Simulation summary

- amorphous HfO2 with 6.7 OH groups/nm², Cl atom (bonded to Hf of the surface) of reacted SiMeCl3 (split into CH3Cl2Si (on O) and Cl (on Hf)), areal coverage of 0.84 per square nanometer: PBEsol ΔSCF on r2SCAN+rVV10 geometries (remark: its lab check passed, but had no case like this; one small patch, and a learned potential made the glass; other products may be lower) core-level Cl 2p3/2 binding energy (from the vacuum level of the adsorbate-free surface, calibrated to one measured line) 202.15 eV